Computed values

Crystal & Symmetry & Case & Theory & Remark & Result \\
\hline
bare Mo(110) surface & - & etch step CHF3(g) → CHF2 (on 3 Mo) + F (on 3 Mo) (CHF3 breaking its C-F bond), cell area 1.12 nm² & transition-state theory on rev-vdW-DF2//r2SCAN+rVV10 & not checked against measurements & log10 of the reaction rate per free site (s⁻¹) from the gas at 1 Torr and 25 °C -8.9; log10 of the reaction rate per free site (s⁻¹) from the gas at 1 Torr and 250 °C -3.7; log10 of the reaction rate per free site (s⁻¹) from the gas at 1 Torr and 600 °C -0.7; lg(k/s⁻¹) at 25 °C, reactant already adsorbed -0.5; lg(k/s⁻¹) at 250 °C, reactant already adsorbed 5.3 \\
bare Ru(0001) & - & acetic acid adsorbed, 1.01 nm² cell & RPBE//r2SCAN+rVV10 & not checked against measurements & E_ads of the molecule (negative = bound) -0.20 eV \\
a-InZnO (In:Zn = 5:1) & - & O atom (bonded to 3 In; 3.52 Å from the defect) at interstitial H (charge -1; as H on metal; nearest metals In at 1.9 Å, In at 2.0 Å, In at 2.7 Å, In at 2.9 Å and In at 3.4 Å) & LAK on r2SCAN geometries & such values missed their lab check; a learned potential made the glass; usually not the lowest form at this charge; includes a lasting rearrangement of the glass & ¹⁷O NMR quadrupolar coupling parameter C_Q 3.16 MHz \\
wurtzite GaN with Sc on 16.7% of the cation sites & - & (0001) film at -2% biaxial strain, one quasi-random Ga40Sc8N48 cell & LDA & not checked against measurements & static dielectric tensor component ε11 = ε22 at constant strain (3 ∥ c) 9.99; ε33^S (static) 11.33 \\
AlSb & F-43m & interstitial C & HSE06 & a lower state may be missing; a charge may not be stable; this method missed its lab check on levels & zero-phonon line (ZPL) for hole capture at q = -1 1.00 eV \\
a-InGaO (In:Ga = 2:1) & - & hydroxyl's O at interstitial H (charge +1) & HSE06 ΔSCF on r2SCAN geometries & a learned potential made the glass; some sites include a lasting rearrangement of the glass & 1σ spread of the O 1s core-level binding-energy shift over 8 sites 0.35 eV \\
RhAl & Pm-3m & free-standing 1.47 nm thick (110) film, 7 atomic layers, 300 K, current along [001] & r2SCAN & not checked against measurements & width-normalized ballistic conductance at ΔEF = -0.2 eV 10.4 G₀/nm; width-normalized ballistic conductance at ΔEF = -0.1 eV 10.8 G₀/nm; width-normalized ballistic conductance at ΔEF = +0.1 eV 11.0 G₀/nm; width-normalized ballistic conductance at ΔEF = +0.2 eV 10.9 G₀/nm \\
freestanding (-111)-oriented monoclinic HfO2 (P21/c) thin film with a thickness of 6 cation layers & - & bare, doped with 1 N for O and 1 F for O per 44 Å² cell, dopants in the outermost cation layer & LDA on r2SCAN+rVV10 geometries & the same calculation in r2SCAN+rVV10 missed its lab check & segregation energy (mid-slab reference, negative values favourable) -0.760 eV per N \\